Simulation summary

a shorted capacitor of tetragonal (P4mm) PbTiO3 (001) between RuO2-ended SrRuO3(001) electrodes, 17 cation planes thick, ending in PbO, cubic perovskite SrRuO3 strained to fit the film, abrupt single-domain model, with Sr in place of all the outermost cations at its top interface, polarized away from the top interface, planes counted from the interface that the polarization points away from / r2SCAN+rVV10 (remark: not checked against measurements) / mean Bader charge per cation in cation plane 13: 1.44 e / mean Bader charge per cation in cation plane 14: 2.32 e / mean Bader charge per cation in cation plane 15: 1.44 e / mean Bader charge per cation in cation plane 16: 2.31 e / mean Bader charge per cation in cation plane 17: 1.44 e
tetragonal-phase (P4mm) BaTiO3(001) with SrO-terminated SrRuO3(001) top and bottom contacts shorted together, 17 cation planes thick, ending in TiO2, cubic perovskite SrRuO3 strained to fit the film, abrupt single-domain model, with Hf in place of all the outermost cations at its top interface, polarized toward the top interface, planes counted from the interface that the polarization points away from / r2SCAN+rVV10 (remark: not checked against measurements) / mean Bader charge per cation in cation plane 13: 2.30 e / mean Bader charge per cation in cation plane 14: 1.56 e / mean Bader charge per cation in cation plane 15: 2.30 e / mean Bader charge per cation in cation plane 16: 1.56 e / mean Bader charge per cation in cation plane 17: 2.57 e
MFM capacitor at 0 V (ferroelectric: tetragonal P4mm PbTiO3 (001), both electrodes: Pt (001)), 25 cation planes thick, ending in PbO, fcc Pt strained to fit the film, abrupt single-domain model, planes counted from the interface that the polarization points away from / r2SCAN+rVV10 (remark: not checked against measurements) / mean Bader charge per cation in cation plane 13: 1.43 e / mean Bader charge per cation in cation plane 14: 2.29 e / mean Bader charge per cation in cation plane 15: 1.43 e / mean Bader charge per cation in cation plane 16: 2.29 e / mean Bader charge per cation in cation plane 17: 1.43 e / mean Bader charge per cation in cation plane 18: 2.29 e